PET-OMAD-S+D3(BJ) (machine-learned potential) predicts that BaMg2Bi2 (P-3m1) (+1.5% biaxial strain in the (0001) plane) (remark: without LO-TO splitting) has a maximum zone-center phonon frequency (no LO-TO splitting) of 225 cm-1.
WC predicts that ScAlO$_3$ (No. 148) (remark: without LO-TO splitting) has a maximum zone-center phonon frequency (no LO-TO splitting) of 692 cm-1.
GGA-PBE predicts that CaPbSn$_2$O$_6$ (No. 123) (remark: without LO-TO splitting) has a maximum zone-center phonon frequency (no LO-TO splitting) of 749 cm-1.
MACE-MPA-0 (machine-learned potential) gives Ti$_4$PtNi$_3$Si$_4$ (No. 6) (remark: without LO-TO splitting) a maximum zone-center phonon frequency (no LO-TO splitting) of 378 cm-1.
PET-MAD-S 1.6 (machine-learned potential) gives Sc$_2$In$_3$GaN$_6$ (No. 8) (remark: without LO-TO splitting) a maximum zone-center phonon frequency (no LO-TO splitting) of 600 cm-1.
PET-MAD-S 1.6+D3(BJ) (machine-learned potential) gives AlBN2 (P-6m2) (at 1.5 GPa) (remark: without LO-TO splitting) a maximum zone-center phonon frequency (no LO-TO splitting) of 1272 cm-1.
PET-OMAD-S (machine-learned potential) gives NbRuAgAl (No. 216) (remark: without LO-TO splitting) a maximum zone-center phonon frequency (no LO-TO splitting) of 258 cm-1.
PBE+D3(BJ) gives Ga4SeS3 (P3m1) (remark: without LO-TO splitting) a maximum zone-center phonon frequency (no LO-TO splitting) of 350 cm-1.